compound; symmetry; system; method; remark; result
monoclinic ordered NaAlS0.5Se1.5; #5; in the Ag2Al2SSe3 lattice; DSH; -; theoretical band gap 5.21 eV
rhombohedral Al5 As4 In2 Sb3; #160; -; N12; -; "shear modulus (Hill average) 31.42 GPa; Young's modulus (Hill average) 79.86 GPa; elastic constant C11 103.4 GPa; elastic constant C12 37.41 GPa; elastic constant C13 31.10 GPa; elastic constant C33 117.3 GPa"
monoclinic Ca1 Ge3 S4; #6; -; LDA; -; formation energy -0.84 eV per atom
monoclinic Hg1 Pb2 S6 Sn3; #8; -; rVV10; -; theoretical band gap 0.54 eV
cubic Cu1 Ni4 Zr1; #216; -; PBEsol; -; bulk modulus 200 GPa
rock-salt TaC; Fm-3m; +4.5% uniaxial strain along [110]; HSE06; -; "density of states within about 0.2 eV of the Fermi level 0.259 states/eV per atom; mean Fermi velocity 11.43 10⁵ m/s; uniaxial stress, positive in tension 22.05 GPa"
rhombohedral ordered In0.75Ga0.25Se; #160; +3% equibiaxial strain in (0001); r²SCAN+D3(BJ); -; volume 29.3 Å³ per atom
hexagonal Cu3 Sn1; #194; +1% equibiaxial strain in (0001); r2SCAN; without LO-TO splitting; highest zone-center phonon frequency 225 cm⁻¹